Crystal  System  Method  Remark  s-channel spin population in the atom's projector augmented-wave sphere [electrons]  l = 1 projected spin population in the atom's PAW augmentation sphere [electrons]  d-orbital spin population in the atom's PAW sphere [electrons]
amorphous InGaZnO4 of low density (5.53 g/cm³)  In atom (neighbours O at 2.09, 2.10, 2.13, 2.19 and 2.21 Å; H at 2.23 Å; nearest metal Ga at 2.95 Å; 2.23 Å from the defect) at an O vacancy holding two H (charge +1; as two H on metals; the missing O was bonded to 2 In, 1 Ga and 1 Zn; nearest metals Ga at 1.7 Å, Zn at 2.0 Å, In at 2.6 Å, In at 2.9 Å and Ga at 3.1 Å)  HSE06 on r2SCAN geometries  a learned potential made the glass; the structure isn't a minimum in HSE06; this form is never the stable one in HSE06  -0.002  -0.002  0.004